DFT results

[r²SCAN] Cl on the W site at the (103)[010] symmetric tilt grain boundary in C11b WSi2, solute on the W site 1.5 Å away from the interface plane, boundary area of 1.00 nm² per solute atom (remark: not checked against measurements): bulk-to-segregation-site energy difference for the solute, substitutional in bulk WSi2 as reference (negative = exothermic segregation) = -1.32 eV